Simulation summary

r2SCAN+rVV10 gives the reaction Al-O + HBr → Al-Br + H-O of one molecule with one Al-O bond in amorphous Al3O3N (at one 1.93 Å bond picked for a low product, with the attacked Al bonded to 5 O, and the leaving O to 3 Al at angles of 113° and 124° to the bond) (remark: this method missed its lab check on reaction energies; a learned potential made the glass; other bonds change too; the search is unsure in glasses with a metal; the molecule falls apart with no barrier) a Gibbs free energy of reaction at 25 °C with each gas at 1 bar of 1.44 eV, a Gibbs free energy of reaction at 400 °C with each gas at 1 bar of 2.07 eV and a Gibbs free energy of reaction at 900 °C with each gas at 1 bar of 2.88 eV.

r2SCAN+rVV10 gives the reaction Ta-O + HBr → Ta-Br + H-O of one molecule with one Ta-O bond in non-crystalline Ta2O5 (single site chosen for a low-energy TS and product: bond length 1.9 Å, Ta under attack bound to 5 O, departing O bound to 2 Ta with a bond angle of 147°) (remark: this method missed its lab check on reaction energies; a learned potential made the glass; other bonds change too; the search is unsure in glasses with a metal; the attacked bond doesn't fully break) a Gibbs free energy of reaction at 25 °C with each gas at 1 bar of 0.20 eV, a Gibbs free energy of reaction at 400 °C with each gas at 1 bar of 0.81 eV and a Gibbs free energy of reaction at 900 °C with each gas at 1 bar of 1.59 eV.

r2SCAN+rVV10 gives the reaction Si-O + HBr → Si-Br + H-O of one molecule with one Si-O bond in Si42C10O64 model of amorphous silicon oxycarbide containing 9 at.% carbon and no hydrogen (scission of a representative 1.66 Å bond, with 3 O and 1 C around the attacked silicon and 2 Si subtending 129° at the leaving oxygen) (remark: this method missed its lab check on reaction energies; the glass is a bond-switching model; the attacked bond doesn't fully break) a Gibbs free energy of reaction at 25 °C with each gas at 1 bar of 2.19 eV, a Gibbs free energy of reaction at 400 °C with each gas at 1 bar of 2.79 eV and a Gibbs free energy of reaction at 900 °C with each gas at 1 bar of 3.57 eV.

r2SCAN+rVV10 gives the reaction La-O + HCl → La-Cl + H-O of one molecule with one La-O bond in non-crystalline LaAlO3 (for cleavage of one typical La–O bond of length 2.7 Å, La center bound to 7 O, departing O bound to 2 Al and 2 La, angles at O of 77°, 92° and 134° to the bond) (remark: this method missed its lab check on reaction energies; a learned potential made the glass; other bonds change too; the search is unsure in glasses with a metal; the molecule falls apart with no barrier; the attacked bond doesn't fully break; includes a lasting rearrangement of the glass) a Gibbs free energy of reaction at 25 °C with each gas at 1 bar of 0.18 eV, a Gibbs free energy of reaction at 400 °C with each gas at 1 bar of 0.76 eV and a Gibbs free energy of reaction at 900 °C with each gas at 1 bar of 1.50 eV.